Calculations on the reaction AlH3(N(CH3)3)* → AlH3* + N(CH3)3* on Al-terminated γ-TiAl(110) precovered with 3.7 N(CH3)2 per nm² (1.37 nm² cell) with RPBE//rev-vdW-DF2 (remark: the barrier may be far too high, as the path may not begin at the reactant's lowest pose; the layer rearranges into a higher form than its reference, and a lower one may exist; the barrier may be far too high, as the top wasn't joined to the reactant; no saddle, as the path falls straight to the products) yield a highest energy on the proposed pathway, relative to the vapour-phase reactant of 0.50 eV.
With r²SCAN+rVV10//rev-vdW-DF2, we obtain for the reaction Co(tmeda)Cl2* → Co(tmeda)Cl* + Cl* on Si-terminated CoSi2(111) precovered with 6.1 I per nm² (1.49 nm² cell, tmeda: tetramethylethylenediamine) (remark: the same calculation in rev-vdW-DF2 missed its lab check on clean surfaces' barriers; the layer rearranges into a higher form than its reference, and a lower one may exist; the search may have missed a lower arrangement of the layer; any barrier to entering the layer is left out; no saddle, and the path may rise further) a highest energy on the proposed pathway, relative to the vapour-phase reactant of 0.01 eV.